{"compound": "O8Si2Sr2Zr", "space_group": "P4bm", "method": "DFT (r2SCAN)", "conduction-band effective mass [m_e]": 0.50}
{"compound": "α-zinc orthovanadate", "system": "+1.6% biaxial strain in the (100) plane", "method": "DFT (r2SCAN)", "remark": "doubtful", "conduction-band effective mass [m_e]": 3.44}
{"compound": "SSeTe2Zn4", "space_group": "Pmm2", "method": "mBJ", "conduction-band effective mass [m_e]": 0.22}
{"compound": "AsIn5P4", "space_group": "I-4m2", "system": "-1.5% biaxial strain in the (001) plane", "method": "PBE+D4", "conduction-band effective mass [m_e]": 0.03}
{"compound": "cesium bromide", "space_group": "Fm-3m", "system": "on the lattice of CsCl", "method": "PW91", "conduction-band effective mass [m_e]": 0.35}
{"compound": "SrBaHf2O6", "space_group": "Cmmm", "system": "on the lattice of SrBaTi2O6", "method": "DFT (r2SCAN)", "conduction-band effective mass [m_e]": 0.44}
{"compound": "NaNO2", "space_group": "Imm2", "method": "DFT-LDA", "conduction-band effective mass [m_e]": 2.40}
{"compound": "tantalum pentoxide", "space_group": "Pmmn", "system": "-2.25% uniaxial strain along [010]", "method": "DFT (r2SCAN)", "conduction-band effective mass [m_e]": 0.51}
{"compound": "PZT 50/50", "space_group": "P4mm", "system": "-2% uniaxial strain along [110]", "method": "DFT (PBE)", "conduction-band effective mass [m_e]": 0.94}
{"compound": "willemite-II silicon nitride", "system": "+1.6% uniaxial strain along [001]", "method": "DFT (PBEsol)", "remark": "doubtful: the k-points may have missed a band edge, or a crossing of bands", "conduction-band effective mass [m_e]": 0.73, "measured": "Si3N4 (amorphous): electron mass 0.5 m_e (film, approximate value)"}
{"compound": "Br2CuHMg", "space_group": "P2/m", "method": "DFT (PBEsol)", "conduction-band effective mass [m_e]": 0.45}
{"compound": "AlLa2O6Y", "space_group": "P-6m2", "method": "DFT (r2SCAN)", "remark": "doubtful", "conduction-band effective mass [m_e]": 0.80}
{"compound": "scandium niobate", "space_group": "P-4m2", "method": "GLLB-SC", "remark": "doubtful", "conduction-band effective mass [m_e]": 0.94}
{"compound": "AsGa5P4", "space_group": "Cm", "method": "AM05", "remark": "doubtful", "conduction-band effective mass [m_e]": 0.18}
{"compound": "YSc3Al2N6", "space_group": "C2", "system": "-1% biaxial strain in the (001) plane", "method": "DFT (r2SCAN)", "conduction-band effective mass [m_e]": 0.33}
{"compound": "Sn3SiO8", "space_group": "Immm", "system": "+0.75% biaxial strain in the (001) plane", "method": "revPBE", "conduction-band effective mass [m_e]": 0.22}